{"formula": "Ho-doped, O-deficient tetragonal HfO2 (P42/nmc) with Ho on 6.25% of cation sites and compensating vacancies on 1.56% of O sites", "case": "relaxed lattice parameters and positions (zero stress), one Hf30Ho2O63 SQS, no configurational averaging", "xc": "HSE06", "remark": "not checked against measurements; the tetragonal cell is distorted, and is tetragonal only on average", "ε∞ (mean)": 4.39}